Computed values

delafossite CuAlO2 (R-3m), +1% uniaxial strain along [0001] | r2SCAN meta-GGA | energy relative to the unstrained cell: 1.644 meV/atom | uniaxial stress, positive in tension: 5.540 GPa
yttrium scandium carbide YScC (P2/m, no. 10), +2.4% [010] uniaxial strain | PET-OMat-S (machine-learned potential) | energy relative to the unstrained cell: 4.606 meV/atom | uniaxial stress, positive in tension: 2.980 GPa